Calculated properties

Compound & Space group & Theory & Remark & Energy of mixing from SrCu2Al3 and CaCu2Al3 in the P6/mmm structure [meV/atom] \\
\hline
ordered Sr0.5Ca0.5Cu2Al3 & P6/mmm, no. 191 & HSE06 & doubtful: it includes the strain energy of another functional's geometry & 1.899 \\